Formula; Case; Functional; Shortest S_ads–Pt_surf bond distance [Å]
H2S adsorbed on Pt(111)-(2×2)-O with 0.25 ML O in fcc hollows; non-dissociative adsorption, θ = 0.94 nm⁻²; vdW-DF2; 2.48